Computed values

According to r2SCAN+U, KCoF₄ [Cmc2₁] has a magnetic moment per atom of 0.00 μB/atom.
At the DFT-r2SCAN level, RhBeB [F-43m] shows a magnetic moment per atom of 0.00 μB/atom.
At the DFT-r2SCAN level, CrMnAs [R-3m] shows a magnetic moment per atom of 0.00 μB/atom.
At the DFT-r2SCAN level, SiC [Pbca] shows a magnetic moment per atom of 0.00 μB/atom.
At the DFT-r2SCAN level, MoRuAs₂ [P2₁/m] shows a magnetic moment per atom of 0.00 μB/atom.
At the DFT-r2SCAN level, U₃CS [Cm] shows a magnetic moment per atom of 0.00 μB/atom.
At the DFT-r2SCAN level, Gd₃InN [Pm-3m] shows a magnetic moment per atom of 4.39 μB/atom.
According to DFT-r2SCAN, Hg₂Pd₃VSe₆ [P-3m1] has a magnetic moment per atom of 0.00 μB/atom.
According to r2SCAN+U+rVV10, Mn₃F₈ [P2] has a magnetic moment per atom of 1.18 μB/atom.
At the DFT-r2SCAN level, LiAl(AsO₄)F [P-1] shows a magnetic moment per atom of 0.00 μB/atom.
According to DFT-PBE, Sc8Rh [P-62m] has a magnetic moment per atom of 0.00 μB/atom.
According to r2SCAN+rVV10, KCo₂Se₂ [Pnma] has a magnetic moment per atom of 0.05 μB/atom.
According to r2SCAN+rVV10, Lu₂CuSe₃Cl [P3m1] has a magnetic moment per atom of 0.00 μB/atom.
According to r2SCAN+U, LiCuCrF₆ [C2] has a magnetic moment per atom of 0.22 μB/atom.
According to r2SCAN+U+rVV10, WCl4 [Ccc2] has a magnetic moment per atom of 0.40 μB/atom.
At the DFT-r2SCAN level, Cs₂CuO₂ [P4₂/mbc] shows a magnetic moment per atom of 0.00 μB/atom.
According to DFT-r2SCAN, Mn₂RuP₂ [P-4m2] has a magnetic moment per atom of 1.18 μB/atom.
At the DFT-r2SCAN level, Nb₃Mn₂FeB₄ [Pmmn] shows a magnetic moment per atom of 0.00 μB/atom.
According to DFT-r2SCAN, Na₅ReO₆ [C2/m] has a magnetic moment per atom of 0.00 μB/atom.
At the HSEsol level, BaSrI4 [P21/m] shows a magnetic moment per atom of 0.00 μB/atom.
According to DFT-r2SCAN, CaGa₂N₂ [P6₃/mmc] has a magnetic moment per atom of 0.00 μB/atom.
At the DFT-r2SCAN level, Na2CaHg3Tl3 [P63/mcm] shows a magnetic moment per atom of 0.00 μB/atom.
According to DFT-r2SCAN, NaNiAs [P4/nmm] has a magnetic moment per atom of 0.00 μB/atom.
At the DFT-r2SCAN level, Rb₃TlH₆ [P2₁/c] shows a magnetic moment per atom of 0.00 μB/atom.
At the r2SCAN+U level, Li₂MnO₂F [C2/m] shows a magnetic moment per atom of 0.00 μB/atom.
At the PBE+U level, CoMnO3 [C2/m] shows a magnetic moment per atom of 0.00 μB/atom. In the lab, CoMnO3 (ilmenite, R-3) shows a saturation moment per atom of 0.14 μB (approximate, per formula unit).
At the r2SCAN+rVV10 level, CsCuZrSe₃ [Cmcm] shows a magnetic moment per atom of 0.00 μB/atom.
At the DFT-r2SCAN level, HfZrBe₂B₂ [Pmmm] shows a magnetic moment per atom of 0.00 μB/atom.
At the DFT-PBE level, Cs₇Ag₃Sn₄ [P-43m] shows a magnetic moment per atom of 0.00 μB/atom.
According to r2SCAN+rVV10, (ClO₂)ClO₄ [P1] has a magnetic moment per atom of 0.00 μB/atom.
At the r2SCAN+rVV10 level, Cs4NaBr3 [Im-3m] shows a magnetic moment per atom of 0.00 μB/atom.
According to DFT-HSE06, Li₂MgS₂ [Pmn2₁] has a magnetic moment per atom of 0.00 μB/atom.